Q: What does DFT-HSE06 give for the F_{i}–Al_{Zr} pair in baddeleyite (ZrO2) (remark: Al_Zr–F_i can rearrange into a lower defect; shallow levels aren't counted)?
A: The lowest stable charge is -2 e.

Task: estimate the DFT-HSE06 result for the Si_{Hf}–Si_{Hf} pair in polar orthorhombic HfO2 (Pca21) (remark: shallow levels aren't counted).
Answer: lowest stable charge -2 e

Task: estimate the DFT-HSE06 result for the Ga_{i}–B_{Ga} pair in wurtzite GaN (P63mc) (remark: the host may rearrange around B_Ga–Ga_i(-1); shallow levels aren't counted).
Answer: lowest stable charge -1 e

Q: What does DFT-HSE06 give for the H_{i}–Al_{Si} pair in alpha-quartz SiO2 (remark: Al_Si–H_i(-2) is lower with its parts further apart; shallow levels aren't counted)?
A: The lowest stable charge is -2 e.

Task: estimate the DFT-HSE06 result for C on B's site next to a vacancy of N in BN (F-43m) (remark: C_B–v_N(-2) can rearrange into a lower defect; the host may rearrange around C_B–v_N(-2); C_B–v_N can rearrange into a lower defect; shallow levels aren't counted).
Answer: lowest stable charge -2 e

Q: What does DFT-HSE06 give for the V_{Si}–Sc_{Si} pair in 4H-SiC (P63mc) (remark: Sc_Si–v_Si(-4) may not be converged; Sc_Si–v_Si can rearrange into a lower defect; shallow levels aren't counted)?
A: The lowest stable charge is -4 e.

Q: What does DFT-HSE06 give for Mg on Sc's site next to N on O's site in cubic Sc2O3 (Ia-3) (remark: shallow levels aren't counted)?
A: The lowest stable charge is -2 e.

Task: estimate the DFT-HSE06 result for the V_{Zr}–F_{O} pair in HfZrO4 (Pc) (modeled as an ordered alloy) (remark: F_O–v_Zr can rearrange into a lower defect; shallow levels aren't counted).
Answer: lowest stable charge -3 e

Q: What does DFT-HSE06 give for Si on Hf's site next to Y on Hf's site in HfSiO4 (I41/amd) (remark: shallow levels aren't counted)?
A: The lowest stable charge is -3 e.

Q: What does DFT-HSE06 give for Mg on Si's site next to Mg on Si's site in β-Si3N4 (P63/m) (remark: Mg_Si–Mg_Si(-4) may not be converged; shallow levels aren't counted)?
A: The lowest stable charge is -4 e.

Task: estimate the DFT-HSE06 result for Al on Ga's site next to a vacancy of Ga in InGaZnO4 (P2/m) (an ordered alloy) (remark: Al_Ga–v_Ga can rearrange into a lower defect; shallow levels aren't counted).
Answer: lowest stable charge -3 e